{"compound": "product complex of the gas-phase protolysis RhCp(CO)2 + CH3OH → Rh(CH3O)(CO)2 + CpH", "system": "2S+1 = 1", "method": "ωB97X-D3(BJ)", "H-C bond distance (bond that forms during the reaction) [angstrom]": 1.10, "MBO of the H–C bond that forms in the reaction": 0.92}
{"compound": "5-layer stack of WSe2 in AbA BcB CaC AbA CaC stacking", "system": "atomic planes listed from the bottom, A/B/C for anions and a/b/c for cations", "method": "rev-vdW-DF2", "remark": "not checked against measurements", "lattice constant a (taken from the isolated layer and kept fixed) [angstrom]": 3.299, "binding energy per interface between layers [meV Å⁻²]": 22.48, "potential step ΔV (upper minus lower vacuum) [mV]": -106.8, "vertical electric polarisation P_2D (upwards taken as positive) [pC/m]": -0.946}
{"compound": "amorphous In-Ga-Zn oxide (In:Ga:Zn = 2:1:1)", "system": "O vacancy (charge +1; the missing O was bonded to 3 In and 1 Zn; nearest metals In at 2.1 Å, Zn at 2.2 Å, In at 2.2 Å, In at 2.6 Å and Ga at 3.3 Å)", "method": "HSE06 on r2SCAN geometries", "remark": "not checked against measurements; a learned potential made the glass; it may ionize in a larger cell; this form is never the stable one in HSE06", "standard deviation of the complete electron paramagnetic resonance line shape from hyperfine coupling to indium, gallium and hydrogen nuclei [mT]": 234.6, "RMS field spread σB of the whole In, Ga and H EPR hyperfine pattern about its center of gravity (largest single-nucleus contribution excluded) [mT]": 153.8, "unpaired-spin participation ratio relative to the cell size (about 170 atoms)": 0.086}
{"compound": "arsenic incorporated at one Si lattice site 1.4 Å beneath the NiSi2(111) surface (Si-terminated)", "method": "rev-vdW-DF2", "As height above the topmost atoms of the clean surface [angstrom]": -1.41, "As displacement from the ideal lattice site [angstrom]": 0.03, "closest arsenic–nickel contact distance [angstrom]": 2.38, "closest arsenic–silicon contact distance [angstrom]": 2.72, "Bader charge of the arsenic atom [e]": -0.14, "maximum relaxation distance of any host atom [angstrom]": 0.10}